{"formula": "ordered Ba0.25Sr0.5Ca0.25Se", "sg": "P2/m", "xc": "LDA", "hole mass (harmonic mean over directions) [m_e]": 0.408}
{"formula": "LaCo2BGe", "sg": "I4mm", "xc": "MACE-MPA-0 (machine-learned potential)", "energy of formation [eV/atom]": -0.47}
{"formula": "α-quartz GeO2", "sg": "P3121", "case": "+4.5% shear, axes [1-100] and [11-20]", "experiment": "unstrained GeO2 (hexagonal, quartz type, P3121): band gap = 6.6 eV", "xc": "HSE06", "calculated smallest direct gap [eV]": 5.464}
{"formula": "ordered Na0.5Li0.5Cl0.75Br0.25", "sg": "P4/mmm", "xc": "r2SCAN", "density [g/cm³]": 2.471, "mean distance to the nearest neighbour [Å]": 2.728, "lattice constant a [Å]": 5.456, "lattice constant c [Å]": 5.558, "mean distance from Li to its 6 nearest neighbours [Å]": 2.745, "mean distance from Na to its 6 nearest neighbours [Å]": 2.745}